Q: What does rev-vdW-DF2//r2SCAN+rVV10 give for the etch step (*Ge)3GeF + MeOH(g) → (*Ge)3Ge(OCH3) + HF(g) (MeOH replacing F) on F-terminated Ge(111) with one F per top-layer Ge atom (1.25 nm² supercell) (remark: r2SCAN+rVV10 missed its lab check on barriers)?
A: The forward activation barrier starting from the adsorbed reactant is 0.36 eV, the E_TS relative to the separated reactants is -0.22 eV, the reverse barrier from the adsorbed products is 0.25 eV and the maximum energy climb along the path through desorption, from any state to a later one is 0.52 eV.

Task: estimate the HSE06-D3(BJ)//r2SCAN+rVV10 result for the reaction O-VO(OiPr)2* → O-VHO(OiPr)* + Me2C=O (β-hydride elimination; following O-H* + VO(OiPr)3 → O-VO(OiPr)2* + iPrOH; the grafted V is bonded to one O of the surface) on α-cristobalite SiO2(101) with 4.9 single silanols per nm² (1.63 nm² cell) (remark: not checked against measurements).
Answer: E_act 2.02 eV, reverse barrier from the adsorbed products 0.35 eV and overall barrier height, largest energy difference between any state and a later, higher one, counting desorption 2.47 eV

Task: estimate the rev-vdW-DF2//r2SCAN+rVV10 result for the ligand transfer F* + SiCl3(CH3) → Cl* + SiFCl2(CH3), which hands Cl to a top Si atom (originally bonded to 3 N and 1 F) on (0001) face of beta-Si3N4 bearing 6.0 fluorine atoms and 6.0 NH per square nanometer (1.50 nm² supercell) (remark: r2SCAN+rVV10 missed its lab check on barriers).
Answer: forward activation barrier starting from the adsorbed reactant 2.25 eV, E_TS relative to the separated reactants 1.90 eV, reverse barrier from the adsorbed products 2.15 eV and maximum energy climb along the path through desorption, from any state to a later one 2.25 eV

Q: What does HSE06-D3(BJ)//r2SCAN+rVV10 with a ωB97M-V cluster correction give for the etch step (*Si)SiF3 → *SiF + SiF2(g) (SiF2 leaving; once the site has reacted with 2 HF) on Si(110) surface with each topmost Si atom bonded to one H atom (cell area 1.25 nm²) (remark: r2SCAN+rVV10 missed its lab check on barriers; a lower path may exist)?
A: The forward barrier height ΔE‡ is 1.71 eV.

Task: estimate the rev-vdW-DF2//r2SCAN+rVV10 result for the reaction O-H* + Mn(iPr-amd)2 → O-Mn(iPr-amd)* + HiPr-amd (first ligand exchange; iPr-amd = N,N'-diisopropylacetamidinato) on hydroxylated α-Al2O3(0001), with 15.3 bridging OH per nm² (1.37 nm² cell) (remark: r2SCAN+rVV10 missed its lab check on barriers; crowded by its periodic images).
Answer: surface reaction barrier from the adsorbed reactant, E_act 0.28 eV, TS energy vs. separated reactants -0.73 eV and reverse barrier from the adsorbed products 0.06 eV

Q: What does r2SCAN+rVV10 give for the etch step Cl2(g) → Cl (on a further Ge) + Cl (on a further Si), with the surface's Si-Ge parted (the first reaction of Cl2 near the Ge-Si back bond of (*Ge)(*Si)(*SiH)GeH) on Si0.5Ge0.5(100)(2×1) with two H per dimer (one on each atom) (at a site with one Ge that starts bonded to H at 1.54, Si at 2.40, Si at 2.46 and Ge at 2.44 Å, 1.22 nm² cell) (remark: this method missed its lab check on barriers; another bond may react more easily; one random arrangement of the alloy)?
A: The E(TS) − E(adsorbed reactants) is 0.36 eV, the E_TS (relative to separated reactants) is 0.06 eV, the E_a,rev is 3.25 eV and the overall activation energy (maximum energy increase from any state to any subsequent state) is 0.36 eV.